Formula & Space group & Case & Theory & Remark & VBM depth below vacuum [eV] \\
\hline
(100)-oriented Cd$_{3}$O$_{5}$Si surface & P4/nmm, No. 129 & outermost layer a half-occupied layer of Cd, subsurface O, from the bulk band edges & DFT-HSE06 & - & 6.51 \\
(01-12)-oriented NiO$_{6}$Sr$_{4}$ surface & R-3c, No. 167 & outermost layer a half-occupied layer of Sr, subsurface O, from the bulk band edges & r2SCAN+U & - & 2.48 \\
(110)-oriented F$_{6}$K$_{2}$MoNa surface & Fm-3m, No. 225 & outermost layer 2 F, subsurface K$_{2}$NaMoF$_{2}$, from the bulk band edges & r2SCAN+U & - & 5.78 \\
(11-1)-oriented Zr(C$_{2}$O$_{4}$)(OH)$_{2}$ surface & C2/c, No. 15 & outermost layer H, subsurface O, from the bulk band edges & DFT-r2SCAN & - & 7.40 \\
(001)-oriented Ge$_{2}$Mg$_{6}$Si surface & Immm, No. 71 & outermost layer Mg$_{2}$Ge, subsurface Mg$_{2}$Si, from the bulk band edges & DFT-HSE06 & - & 4.10 \\
(001)-oriented Ba$_{3}$BiO$_{9}$Ru$_{2}$ surface & C2/c, No. 15 & outermost layer a half-occupied layer of Bi, subsurface O, from the bulk band edges & DFT-r2SCAN & - & 3.62 \\
(10-10)-oriented paraelectric hexagonal MnO$_{3}$Y surface & - & outermost layer MnO$_{2}$, subsurface Y$_{2}$O$_{2}$, from the bulk band edges & DFT-HSE06 & - & 5.76 \\
Y2V2O7 & P-1 & (010) surface, ending in O over YO, from the bulk band edges & r2SCAN+U & - & 3.84 \\
K2LiAlH6 & R-3m & (0001) surface, ending in half a plane of Li over K, from the bulk band edges & DFT-HSE06 & - & 3.91 \\
C9H4MnN2O4(10-3) & P21/c, #14 & top layer O (out of C3ONH), then H (out of COH2), C (out of MnC2ON), CH (out of C2OH), CO (out of C2OH), MnCON (out of MnC2ON), COH (out of COH2), C3ONH, 2 C, C3NH (out of C3ONH) and COH2, from the bulk band edges & DFT-HSE06 & - & 6.92 \\
tetracalcium phosphate (Ca$_{4}$O$_{9}$P$_{2}$) & - & (100)-oriented surface, outermost layer Ca (out of CaO), subsurface Ca, O (out of CaO), 2 O and O, from the bulk band edges & DFT-HSE06 & - & 5.66 \\
(010)-oriented Al$_{3}$N$_{4}$Y surface & Cm, No. 8 & outermost layer Al3N4Y, subsurface Al3N4Y, from the bulk band edges & DFT-r2SCAN & - & 4.01 \\
Ba4ZrO6 & R-3c & (01-12) surface, ending in half a plane of Ba over O, from the bulk band edges & DFT-r2SCAN & - & 2.64 \\
(100)-oriented ordered Sr$_{0.5}$Ca$_{0.5}$O$_{2}$ surface & C2, No. 5 & outermost layer O, subsurface a half-occupied layer of O and SrCa, from the bulk band edges & DFT-r2SCAN & - & 6.76 \\
(100)-oriented As$_{2}$O$_{9}$Zr$_{2}$ surface & C2/m, No. 12 & outermost layer ZrO$_{3}$, subsurface O, from the bulk band edges & DFT-r2SCAN & - & 7.57 \\
(001)-oriented BaBi$_{2}$Se$_{4}$ surface & Cmcm, No. 63 & outermost layer BaSe, subsurface Se, from the bulk band edges & r2SCAN+rVV10 & - & 4.69 \\
(001)-oriented CaO$_{9}$V$_{4}$ surface & P4/n, No. 85 & outermost layer Ca, subsurface 4 O and 4 V, from the bulk band edges & r2SCAN+U & - & 4.31 \\
(001)-oriented Ag$_{3}$Se$_{2}$TaTe$_{2}$ surface & Cmm2, No. 35 & outermost layer a half-occupied layer of Ag, subsurface 2 Te, from the bulk band edges & DFT-HSE06 & - & 4.74 \\
(010)-oriented O$_{4}$ScTa surface & Pnc2, No. 30 & outermost layer O, subsurface O and ScTa, from the bulk band edges & DFT-HSE06 & - & 9.76 \\
(100)-oriented CrLiO$_{6}$Si$_{2}$ pyroxene surface & P2$_{1}$/c, No. 14 & outermost layer a half-occupied layer of O, subsurface LiCr, O, 2 O, Si, Si, 2 O, O, LiCr, 2 O and O, from the bulk band edges & DFT-HSE06 & - & 8.27 \\
ReOF4 & C2/c & (001) surface, ending in O over F and ReF2, from the bulk band edges & r2SCAN+rVV10 & - & 6.85 \\
(110)-oriented NNbO$_{3}$Sr$_{2}$ surface & Cmcm, No. 63 & outermost layer a half-occupied layer of O, subsurface O, from the bulk band edges & DFT-r2SCAN & - & 4.23 \\
(110)-oriented GeIrMnTi surface & F-43m, No. 216 & outermost layer GeIrMnTi, subsurface GeIrMnTi, from the bulk band edges & DFT-HSE06 & - & 4.24 \\
(110)-oriented AgCuIn$_{2}$Se$_{2}$Te$_{2}$ surface & C2, No. 5 & outermost layer Ag, subsurface Se, from the bulk band edges & r2SCAN+rVV10 & - & 5.07 \\
(010)-oriented AgLaS$_{2}$SeSr surface & Cmcm, No. 63 & outermost layer Sr, subsurface 2 S, from the bulk band edges & r2SCAN+rVV10 & - & 3.83 \\
(10-11)-oriented GeN$_{3}$Sr$_{3}$ surface & R-3, No. 148 & outermost layer Sr, subsurface N, from the bulk band edges & DFT-HSE06 & - & 2.27 \\
β-RuP4 & P-1 & (111) surface, ending in P over P and Ru, from the bulk band edges & DFT-HSE06 & - & 5.65 \\
delafossite AgInO2 & R-3m & (01-15) surface, ending in half a plane of Ag over O, from the bulk band edges & DFT-r2SCAN & - & 5.19 \\
(100)-oriented AlLuO$_{3}$ perovskite surface & - & outermost layer 2 O, subsurface Lu, from the bulk band edges & DFT-r2SCAN & - & 7.08 \\
(21-34)-oriented O$_{12}$ReTm$_{6}$ surface & R-3, No. 148 & outermost layer O (out of O12ReTm6), subsurface Tm6ReO11 (out of O12ReTm6) and O12ReTm6, from the bulk band edges & DFT-r2SCAN & 4f levels left out & 4.22 \\
(110)-oriented Al$_{2}$BaSe$_{4}$ surface & P4/nbm, No. 125 & outermost layer a half-occupied layer of Ba, subsurface Se, from the bulk band edges & DFT-HSE06 & - & 4.64 \\
(001)-oriented As$_{3}$BrO$_{6}$Pb$_{2}$ surface & P2$_{1}$/m, No. 11 & outermost layer Br, subsurface As, from the bulk band edges & DFT-r2SCAN & - & 6.41 \\